## H diffusion along the Σ5 (210)[001] symmetric tilt grain boundary in bcc Nb
GGA-PBEsol results
remark: the same calculation in r2SCAN missed its lab check
E<sub>seg</sub> relative to the most stable bulk Nb site (negative = bound): -0.10 eV